When NaO<sub>4</sub>Sc<sub>2</sub>Ti<sub>2</sub> (P-3m1, No. 164) is calculated with r²SCAN, the crystallographic density D<sub>x</sub> is 4.31 g cm⁻³, the E<sub>hull</sub> (compound itself excluded from the hull) is 85 meV atom⁻¹, the atomization energy per atom is 6.04 eV atom⁻¹ and the N(E<sub>F</sub>) is 0.21 per eV per atom. When H<sub>3</sub>Ti<sub>2</sub> (P4<sub>2</sub>/nnm, No. 134) is calculated with GGA-PBE, the crystallographic density D<sub>x</sub> is 3.93 g cm⁻³, the E<sub>hull</sub> (compound itself excluded from the hull) is 10 meV atom⁻¹, the atomization energy per atom is 3.91 eV atom⁻¹ and the N(E<sub>F</sub>) is 0.78 per eV per atom. We ran GGA-PBE on F<sub>4</sub>KMn (R-3, No. 148) and found that its crystallographic density D<sub>x</sub> is 2.87 g cm⁻³ and its atomization energy per atom is 4.19 eV atom⁻¹. When AuCuScZn (P4/nmm, No. 129) is calculated with r²SCAN, the crystallographic density D<sub>x</sub> is 9.52 g cm⁻³, the atomization energy per atom is 3.57 eV atom⁻¹ and the N(E<sub>F</sub>) is 0.427 per eV per atom. When Ba7Au5P7 (P-6m2) (no spin) is calculated with GGA-PBE, the crystallographic density D<sub>x</sub> is 6.82 g cm⁻³, the atomization energy per atom is 3.65 eV atom⁻¹ and the N(E<sub>F</sub>) is 0.03 per eV per atom. When KLaO<sub>6</sub>ReTi (C2/m, No. 12) is calculated with r²SCAN, the crystallographic density D<sub>x</sub> is 6.88 g cm⁻³, the E<sub>hull</sub> (compound itself excluded from the hull) is 43 meV atom⁻¹ and the atomization energy per atom is 6.20 eV atom⁻¹. When Li<sub>4</sub>Mn<sub>2</sub>P<sub>3</sub> (C222, No. 21) is calculated with r²SCAN, the crystallographic density D<sub>x</sub> is 2.63 g cm⁻³, the E<sub>hull</sub> (compound itself excluded from the hull) is 39 meV atom⁻¹, the atomization energy per atom is 3.27 eV atom⁻¹ and the N(E<sub>F</sub>) is 0.21 per eV per atom. We ran GGA-PBE on Ba<sub>3</sub>IrN<sub>3</sub> (P6<sub>3</sub>/m, No. 176) and found that its crystallographic density D<sub>x</sub> is 6.67 g cm⁻³, its atomization energy per atom is 4.58 eV atom⁻¹ and its N(E<sub>F</sub>) is 0.66 per eV per atom. We ran r2SCAN+rVV10 on CaI<sub>3</sub>Tl (Pnma, No. 62) and found that its crystallographic density D<sub>x</sub> is 5.36 g cm⁻³, its E<sub>hull</sub> (compound itself excluded from the hull) is 6 meV atom⁻¹ and its atomization energy per atom is 3.19 eV atom⁻¹. When InLa<sub>2</sub>Sn<sub>2</sub> (Immm, No. 71) is calculated with r²SCAN, the crystallographic density D<sub>x</sub> is 6.91 g cm⁻³, the E<sub>hull</sub> (compound itself excluded from the hull) is 53 meV atom⁻¹, the atomization energy per atom is 4.12 eV atom⁻¹ and the N(E<sub>F</sub>) is 0.65 per eV per atom. When ReP2 (Pnnm) is calculated with GGA-PBE, the crystallographic density D<sub>x</sub> is 8.93 g cm⁻³, the E<sub>hull</sub> (compound itself excluded from the hull) is 74 meV atom⁻¹, the atomization energy per atom is 5.25 eV atom⁻¹ and the N(E<sub>F</sub>) is 0.45 per eV per atom. In the lab, ReP2 (cubic) shows a density of 8.83 g/cm³. We ran r2SCAN+U+rVV10 on Ba<sub>2</sub>Mn<sub>2</sub>O<sub>5</sub> (Pbam, No. 55) and found that its crystallographic density D<sub>x</sub> is 6.15 g cm⁻³. We ran r²SCAN on FeHfRh<sub>2</sub> (Fm-3m, No. 225) and found that its crystallographic density D<sub>x</sub> is 12.03 g cm⁻³, its E<sub>hull</sub> (compound itself excluded from the hull) is 127 meV atom⁻¹, its atomization energy per atom is 6.03 eV atom⁻¹ and its N(E<sub>F</sub>) is 1.03 per eV per atom. We ran GGA-PBE on Ca3PtO (Pm-3m) and found that its crystallographic density D<sub>x</sub> is 5.29 g cm⁻³, its E<sub>hull</sub> (compound itself excluded from the hull) is 128 meV atom⁻¹, its atomization energy per atom is 4.39 eV atom⁻¹ and its N(E<sub>F</sub>) is 0.40 per eV per atom. When Co<sub>2</sub>NaO<sub>4</sub> (P2<sub>1</sub>/m, No. 11) is calculated with r2SCAN+U, the crystallographic density D<sub>x</sub> is 4.52 g cm⁻³ and the E<sub>hull</sub> (compound itself excluded from the hull) is -8 meV atom⁻¹. We ran r²SCAN on SV (P6<sub>3</sub>/mmc, No. 194) and found that its crystallographic density D<sub>x</sub> is 4.40 g cm⁻³, its E<sub>hull</sub> (compound itself excluded from the hull) is -101 meV atom⁻¹ and its atomization energy per atom is 5.13 eV atom⁻¹. As measured, it has a density of 4.89 g/cm³ (hexagonal, theoretical density). We ran r²SCAN on Cu<sub>2</sub>NiO<sub>3</sub> (C2/c, No. 15) and found that its crystallographic density D<sub>x</sub> is 6.74 g cm⁻³, its E<sub>hull</sub> (compound itself excluded from the hull) is 41 meV atom⁻¹ and its atomization energy per atom is 4.35 eV atom⁻¹. We ran r²SCAN on BaRhAs (P63/mmc) and found that its crystallographic density D<sub>x</sub> is 6.88 g cm⁻³, its atomization energy per atom is 4.34 eV atom⁻¹ and its N(E<sub>F</sub>) is 1.06 per eV per atom. We ran r²SCAN on CaF<sub>2</sub> (P4<sub>2</sub>/mnm, No. 136) and found that its crystallographic density D<sub>x</sub> is 2.73 g cm⁻³ and its atomization energy per atom is 5.44 eV atom⁻¹. When CaF2 (CaF2 type, Fm-3m) is measured, the density is 3.18 g/cm³. When CaF2 (Fm-3m) is measured, the cohesive energy is 5.36 eV per atom (heats of formation). We ran r2SCAN+rVV10 on CuF<sub>4</sub>H<sub>2</sub> (P2<sub>1</sub>/c, No. 14) and found that its crystallographic density D<sub>x</sub> is 3.59 g cm⁻³, its E<sub>hull</sub> (compound itself excluded from the hull) is 33 meV atom⁻¹ and its atomization energy per atom is 3.49 eV atom⁻¹. When Na<sub>2</sub>NiO<sub>3</sub> (C2/m, No. 12) is calculated with GGA-PBE, the crystallographic density D<sub>x</sub> is 4.04 g cm⁻³, the E<sub>hull</sub> (compound itself excluded from the hull) is -35 meV atom⁻¹ and the atomization energy per atom is 3.87 eV atom⁻¹. When GeKNdS<sub>4</sub> (P2<sub>1</sub>, No. 4) is calculated with HSEsol, the crystallographic density D<sub>x</sub> is 3.52 g cm⁻³ and the E<sub>hull</sub> (compound itself excluded from the hull) is -32 meV atom⁻¹. When Gd<sub>5</sub>KS<sub>6</sub> (P-3m1, No. 164) is calculated with r²SCAN, the crystallographic density D<sub>x</sub> is 6.06 g cm⁻³, the E<sub>hull</sub> (compound itself excluded from the hull) is 8 meV atom⁻¹, the atomization energy per atom is 5.44 eV atom⁻¹ and the N(E<sub>F</sub>) is 0.39 per eV per atom. When Li<sub>2</sub>NiPb (F-43m, No. 216) is calculated with r²SCAN, the crystallographic density D<sub>x</sub> is 7.61 g cm⁻³, the E<sub>hull</sub> (compound itself excluded from the hull) is 85 meV atom⁻¹, the atomization energy per atom is 2.85 eV atom⁻¹ and the N(E<sub>F</sub>) is 0.43 per eV per atom.